The band of the Si-O stretch of OH bonded to Si (mixed with the bend of OH bonded to Si; motion of the slab's own bonds; the lower in wavenumber of 2 such; 2 modes per cell) at the reacting site after the step La-O-H* + HfCl4 → La-O-HfCl3* + HCl (earlier: LaCp3 binds at O-H and loses Cp as CpH, then H2O replaces the grafted group's Cp with OH, releasing CpH (twice)) on α-cristobalite SiO₂(101) with a single-silanol density of 4.9 nm⁻² (1.6 nm² surface cell) was studied in r²SCAN+rVV10 (remark: such values missed their lab check in r2SCAN+rVV10; the product may have lower forms), where its ν̃_harm of the band's lowest-wavenumber component equals 906 cm^-1 and its harmonic wavenumber of the highest mode in the band equals 914 cm^-1.